Calculated properties

monoclinic S4Se2Ti3 (C2/m, monoclinic), external pressure of 2 GPa
functional: rVV10
mean density of states in a window of roughly ±0.2 eV centred on E_F: 0.238 states/eV per atom

rhombohedral Au2InSr (R-3m, rhombohedral)
functional: LDA
mean density of states in a window of roughly ±0.2 eV centred on E_F: 0.429 states/eV per atom
mean carrier speed at the Fermi energy: 8.864 10⁵ m/s

tetragonal LaSr (P4/nmm, tetragonal)
functional: LDA
mean density of states in a window of roughly ±0.2 eV centred on E_F: 1.167 states/eV per atom

orthorhombic MnTi3 (Immm, orthorhombic), external pressure of 6 GPa
functional: BEEF-vdW
mean density of states in a window of roughly ±0.2 eV centred on E_F: 0.970 states/eV per atom
mean carrier speed at the Fermi energy: 2.709 10⁵ m/s

orthorhombic MoTi2 (Fmmm, orthorhombic)
functional: r2SCAN
mean density of states in a window of roughly ±0.2 eV centred on E_F: 1.303 states/eV per atom
mean carrier speed at the Fermi energy: 2.738 10⁵ m/s
Drude ħω_p (rms average over x, y and z): 4.648 eV
product of resistivity and electron mean free path, averaged over directions: 7.836 10⁻¹⁶ Ω m²

trigonal Ir2MgSn2 (P-3m1, trigonal), under biaxial strain of -1.5% in the (11-20) plane
functional: HISS+SOC
mean density of states in a window of roughly ±0.2 eV centred on E_F: 0.324 states/eV per atom
total energy per atom referenced to zero strain: 8.046 meV atom⁻¹
avg. in-plane stress (+ = tension): -4.801 GPa

tetragonal AuTa (P4/mmm, tetragonal), in the TaPt lattice
functional: PBEsol
mean density of states in a window of roughly ±0.2 eV centred on E_F: 0.692 states/eV per atom
mean carrier speed at the Fermi energy: 6.263 10⁵ m/s
Drude ħω_p (rms average over x, y and z): 7.370 eV
bare in-plane plasma frequency ω_p,ab: 8.142 eV
ħω_p,c: 5.511 eV
product of resistivity and electron mean free path, averaged over directions: 6.780 10⁻¹⁶ Ω m²

cubic NTaZr3 (Pm-3m, cubic)
functional: r2SCAN
mean density of states in a window of roughly ±0.2 eV centred on E_F: 0.594 states/eV per atom
Drude ħω_p (rms average over x, y and z): 4.663 eV
product of resistivity and electron mean free path, averaged over directions: 11.67 10⁻¹⁶ Ω m²

tetragonal Ag2Al3Ta (P4mm, tetragonal)
functional: optB88-vdW
mean density of states in a window of roughly ±0.2 eV centred on E_F: 0.458 states/eV per atom

orthorhombic NbV (Cmmm, orthorhombic)
functional: HSE06
mean density of states in a window of roughly ±0.2 eV centred on E_F: 1.080 states/eV per atom
mean carrier speed at the Fermi energy: 6.151 10⁵ m/s

ZrIr7 (Fm-3m)
functional: LDA
mean density of states in a window of roughly ±0.2 eV centred on E_F: 0.746 states/eV per atom

tetragonal BaPt2Zn2 (I4/mmm, tetragonal)
functional: WC
mean density of states in a window of roughly ±0.2 eV centred on E_F: 0.372 states/eV per atom